First-principles data

At the GGA-PBEsol level, ZrPtIn (P63/mmc) shows a cell volume per atom of 19.0 Å3/atom.
At the r2SCAN+SOC level, Ag2Cu5Al (I4/mmm) shows a N(E) within ~0.2 eV of E_F of 0.248 states/eV per atom.
According to AM05, AgInS4Zn2 (I-42m) has an electron effective mass m* of 0.14 mₑ.
According to HISS, Zn2SnSiAs4 (I-42m) (-1.6% biaxial strain in the (001) plane) has a cell volume per atom of 22.6 Å3/atom.